First-principles data

crystal & symmetry & case & method & atomic volume [Å^3/atom] \\
\hline
rhombohedral ordered AlAs$_{0.2}$Sb$_{0.8}$ & #160 & - & PET-OMAD-S (machine-learned potential) & 27.8 \\
rhombohedral Cu$_3$NbSe$_3$S & #160 & -1% biaxial strain in the (11-20) plane & PET-MAD-S 1.6 (machine-learned potential) & 21.9 \\
monoclinic LiCrF$_5$ & #14 & - & PBE+U & 14.1 \\
Al2AsSb & R3m & - & PBEsol & 26.0 \\
tetragonal Nb$_4$FeGe & #124 & - & PBE & 16.7 \\
rhombohedral ordered Mg$_{0.5}$Zn$_{0.5}$O & #166 & - & AM05 & 9.6 \\
monoclinic Fe$_4$CoPt$_2$Ni & #8 & -2.25% biaxial strain in the (001) plane & PET-OMat-S (machine-learned potential) & 12.4 \\
CsPbBr2Cl & P4/mmm & +1% biaxial strain in the (110) plane & AM05 & 39.8 \\
TaNbCN & R3m & - & PBEsol & 10.8 \\
trigonal In$_3$Ga$_3$N$_4$As$_2$ & #156 & +1.5% uniaxial strain along [0001] & PET-MAD-S 1.6 (machine-learned potential) & 17.0 \\
monoclinic ordered Sn$_{0.25}$Si$_{0.75}$O$_2$ & #10 & P2/m order & SevenNet-0+D3(BJ) (machine-learned potential) & 9.0 \\
WMoS6 & P4/mmm & - & PBEsol & 24.9 \\
MgCd3Zn4O8 & P3m1 & -2% biaxial strain in the (0001) plane & MACE-MPA-0 (machine-learned potential) & 13.7 \\
monoclinic Mo$_{12}$Pt$_2$AgAl & #10 & - & EAM (force field) & 16.3 \\
monoclinic Li$_2$TaNbO$_6$ & #5 & - & MACE-MPA-0 (machine-learned potential) & 12.6 \\
orthorhombic FeCoNi$_2$ & #25 & +1.2% biaxial strain in the (100) plane & MEAM (force field) & 11.4 \\